Calculated properties

Crystal & Symmetry & System & experiment & Method & Remark & Result \\
\hline
Mo1 Nb1 S2 Se2 & Pm, #6 & - & - & PBE+D3(BJ) & - & density of states within about 0.2 eV of the Fermi level 0.578 states/eV per atom \\
As1 B4 P1 Sb2 & P3m1, #156 & - & - & DFT-PBEsol & - & lowest optical phonon at the zone centre (negative if imaginary) 78.70 cm⁻¹ \\
HfO2 & P42/nmc & -3.6% biaxial strain in the (100) plane & unstrained HfO2 (phase not stated): density 10.1 g/cm³ & DFT-PBEsol & - & lattice constant c 4.946 Å; density 11.28 g/cm³; strain normal to the (100) plane 2.976 % \\
C5 Ge1 Si4 Sn2 & Cm, #8 & - & - & optB86b-vdW & doubtful: it includes the strain energy of another functional's geometry & formation energy 0.27 eV per atom \\
Al1 Mg1 & R-3m, #166 & - & - & PET-OMat-S (machine-learned potential) & - & formation energy 0.04 eV per atom \\
C4 Hf1 Ta3 & Pm-3m, #221 & at a pressure of 5 GPa & - & DFT-PBE & without LO-TO splitting & highest zone-center phonon 672 cm⁻¹ \\
GeSnBr2I2 & R3m & -2.4% uniaxial strain along [1-100] & - & rev-vdW-DF2 & - & volume 34.4 Å³ per atom \\
magnesium germanium nitride & P-6m2, #187 & - & - & DFT-PBEsol & doubtful & density of states within about 0.2 eV of the Fermi level 0.086 states/eV per atom \\